DFT results

A F-on-O substitution in α-Al₂O₃ (charge 0, spin 1/2, about C2 symmetry, nucleus: Al with 1 F at 1.78 Å and 5 O at 1.85 to 1.97 Å, 2.96 Å from the atom with the most spin, mean of 2 alike) was studied in HSE06 (remark: this charge is never the stable one; the isotropic part lacks core polarization), where its isotropic ²⁷Al hyperfine coupling a equals 24.2 MHz and its axial ²⁷Al hyperfine coupling b (A∥ = a + 2b) equals 1.69 MHz.